DFT results

We ran HSE on Cd on the In site (Cd_In) in rhombohedral indium gallium zinc oxide (R3m, No. 160) (remark: this charge state isn't settled) and found that its distance of the Cd atom from the lattice site, charge +1 is 0.09 Å.